| Formula | Symmetry | Method | Result |
|---|---|---|---|
| CaZrIr$_{4}$ | F-43m, #216 | DFT (r2SCAN) | reflectivity at 450 nm 72 %; reflectivity at 550 nm 69 %; reflectivity at 633 nm 68 %; reflectivity at 650 nm 67 % |
| ScZr$_{3}$Zn$_{6}$ | P2$_{1}$/m, #11 | DFT (r2SCAN) | 3d-projected electron count per Sc site in the occupied bands 2.3; scandium 3d band centre (filled states only, Fermi level at zero) -1.68 eV; 4d-projected electron count per Zr site in the occupied bands 3.6; zirconium 4d band centre (filled states only, Fermi level at zero) -1.72 eV; 3d-projected electron count per Zn site in the occupied bands 9.9; zinc 3d band centre (filled states only, Fermi level at zero) -7.37 eV |